Simulation summary

[LDA] ScCuZnAl (F-43m), neutral Sc-on-Zn antisite, 32-atom cell: DOS within ~0.4 eV of E_F = 0.406 states/eV per atom
[HSE] cubic AgS₂ (Pa3̄, No. 205): DOS within ~0.4 eV of E_F = 0.376 states/eV per atom
[BEEF-vdW] trigonal BaRuPtO₆ (P312, No. 149): DOS within ~0.4 eV of E_F = 0.392 states/eV per atom, spin polarization around the Fermi energy = 55.23 %, largest local magnetic moment (spin contribution) = 1.321 μB
[r2SCAN+D3(BJ)+SOC] tetragonal BaLaTi₂O₅ (P4/mmm, No. 123), Hf replacing Ba, substituted fraction x = 1/4: DOS within ~0.4 eV of E_F = 0.477 states/eV per atom
[v2-sregTM] trigonal TiMo₂VS₈ (P3m1, No. 156), Ta replacing Mo (site 1 of 2), substituted fraction x = 1/6: DOS within ~0.4 eV of E_F = 0.303 states/eV per atom, spin polarization around the Fermi energy = -13.60 %, total magnetization of the cell = 2.727 μB, largest local magnetic moment (spin contribution) = 0.891 μB
[optB88-vdW] monoclinic Y₂CuSe (P2₁/m, No. 11), neutral Y self-interstitial, 32-site supercell: DOS within ~0.4 eV of E_F = 0.662 states/eV per atom
[r2SCAN+SOC] rhombohedral La₃Pt₈Ni (R3̄m, No. 166): DOS within ~0.4 eV of E_F = 0.640 states/eV per atom
[r2SCAN+rVV10] tetragonal ScFeCo₂C (P4/mmm, No. 123), neutral Co vacancy, 30-site supercell (remark: doubtful): DOS within ~0.4 eV of E_F = 0.544 states/eV per atom, spin polarization around the Fermi energy = -5.76 %, total magnetization of the cell = 12.14 μB, largest local magnetic moment (spin contribution) = 1.794 μB
[r²SCAN] rhombohedral Ga₂Al₃N₃P₂ (R3m, No. 160), S replacing P (next to 1 Al and 3 Ga), substituted fraction x = 1/8: DOS within ~0.4 eV of E_F = 0.077 states/eV per atom
[LDA] Mo5Cr4 (I4/mmm): DOS within ~0.4 eV of E_F = 0.843 states/eV per atom
[GAM] orthorhombic Co₆Ga₅Al (Cmmm, No. 65): DOS within ~0.4 eV of E_F = 0.587 states/eV per atom
[GGA-PBEsol] cubic ZrRhZnIn (F4̄3m, No. 216), Ta replacing Zr, substituted fraction x = 1/8: DOS within ~0.4 eV of E_F = 0.319 states/eV per atom